Calculated properties

Within PBEsol on rescaled r2SCAN geometries, brittle cleavage on a (100) plane containing an interstitial hydrogen layer in copper (Cu) (Fm-3m, no. 225) (hydrogen sheet concentration 3.92/nm², equivalent to 1 in every 4 primitive planar cells, neutral supercell, split at an interlayer distance of 1.79 Å) (remark: not checked against measurements) is found to have a relaxed work of separation W_sep (both surfaces combined) of 3.25 J/m². Within HSE06 on r2SCAN geometries, cleavage on the (0001) plane of AlN (P63mc) (wurtzite structure, cut between atomic planes 1.90 Å apart, with Al outermost on one side and N on the other) (remark: not checked against measurements; may be of another magnetic state; may depend on the slab's thickness) is found to have a work of cleavage into two relaxed (1×1) surfaces of 7.65 J/m². Within r2SCAN, decohesion between adjacent (100) planes in copper dialuminide (CuAl2) (I4/mcm, no. 140) (C16, cut sharing the atoms of one plane between the two halves, Al outermost on each) (remark: not checked against measurements) is found to have a work of cleavage into two relaxed (1×1) surfaces of 2.92 J/m². Decohesion between adjacent (111) planes in strontium oxide (SrO) (Fm-3m, no. 225) (stepped fracture surface, in-plane cell vectors of 7.30 and 7.30 Å at 60° to each other) was studied in r2SCAN (remark: not checked against measurements; may depend on the slab's thickness), where its ideal work of separation to form two relaxed surfaces in the most favorable configuration found with r2SCAN equals 2.65 J/m². Within PBEsol on rescaled r2SCAN geometries, cleavage on the (0001) plane of VSi2 (P6222) (C40 structure, cut between atomic planes 2.11 Å apart, with V and Si outermost on both sides) (remark: not checked against measurements; may be of another magnetic state) is found to have a work of cleavage into two relaxed (1×1) surfaces of 4.78 J/m², an unrelaxed work of separation (both surfaces combined) of 4.92 J/m² and a rigid-block cohesive strength estimated at the separation of maximum traction in r2SCAN of 39.6 GPa. Within r2SCAN, decohesion between adjacent (111) planes in germanium (Ge) (Fd-3m, no. 227) (interlayer spacing 2.46 Å at the cleavage plane, 4.02 Å × 6.96 Å reconstruction cell) (remark: not checked against measurements) is found to have an ideal work of separation to form two relaxed surfaces in the most favorable configuration found with r2SCAN of 2.26 J/m². Decohesion between adjacent (101) planes in zirconium trialuminide (ZrAl3) (I4/mmm, no. 139) (D023 structure, with a stepped cut in a cell of 8.00 × 9.06 Å at 77°) was studied in r2SCAN+rVV10 on r2SCAN geometries (remark: not checked against measurements), where its ideal work of separation to form two relaxed surfaces in the most favorable configuration found with r2SCAN equals 3.95 J/m². Within PBEsol on rescaled r2SCAN geometries, cleavage through a sheet of Ta on Mo sites in the (100) plane of Mo (Im-3m) (2.52 Ta per nm² or 1 per 4 primitive cells of the plane, neutral cell, cut between atomic planes 1.58 Å apart) (remark: not checked against measurements; may be of another magnetic state) is found to have a relaxed work of separation W_sep (both surfaces combined) of 7.16 J/m².